| crystal | symmetry | theory | Ag 4d PDOS per atom integrated over occupied states | occupied Ag 4d band center relative to the Fermi level [eV] |
|---|---|---|---|---|
| hexagonal Ag₆YLa₂ | P6/mmm | r2SCAN meta-GGA | 9.8 | -5.06 |